Computed values

1. Ga3AlN2P2 in P3m1: PET-MAD-S 1.6 (machine-learned potential) formation energy -0.5 eV/atom
2. Au2O3Br in R-3m: WC formation energy 0.1 eV/atom
3. Cs5AuSb2 in R-3m: PBE formation energy -0.5 eV/atom
4. CuCNSe in R3m: MACE-MPA-0 (machine-learned potential) formation energy 0.2 eV/atom